r²SCAN run on WNbC2 (No. 25) finished: lowest optical phonon frequency at Γ (imaginary shown as negative) = 172.3 cm^-1
HSE06 run on HfFeCoGa (F-43m) finished: lowest optical phonon frequency at Γ (imaginary shown as negative) = 196.8 cm^-1
PBEsol run on MoCuAl (No. 129) finished: lowest optical phonon frequency at Γ (imaginary shown as negative) = 119.7 cm^-1, phonon-limited basal-plane resistivity at room temperature = 18.39 μΩ·cm, phonon-limited resistivity along the c axis at room temperature = 67.03 μΩ·cm, EPC constant λ = 0.318, mean free path le of conduction electrons at room temperature = 8.380 nm
HSE06 run on MgGaTlSe2Te2 (No. 5), +1.5% shear strain between [001] and [010] finished: lowest optical phonon frequency at Γ (imaginary shown as negative) = 52.58 cm^-1